Calculated properties

1. KCrC₄H₄O₁₀ (C2/m, no. 12), neutral missing O atom (V_{O}) (site 3 of 3), 40-atom cell: DFT-LDA total magnetic moment per cell 6 μ_B, largest atomic spin magnetic moment 3.024 μ_B